Task: estimate the LDA result for KNbO3 perovskite ((111) film at -2% biaxial strain, space group R3m, pseudocubic axes a ≤ b ≤ c, single domain at 0 K and fixed strain) (remark: the same calculation in r2SCAN+rVV10 missed its lab check; seems to include a switch that may be irreversible; the cell is polar, so this may be a frozen ferroelectric's response; r2SCAN+rVV10 missed a lab check of how strain shifts anatase's soft mode).
Answer: electric-field-induced polarisation at 1 MV/cm along the softer of the two film-normal directions 61.82 μC cm⁻² and energy-storage density W at 1 MV/cm normal to the film in the softer sense 2.67 J/cm³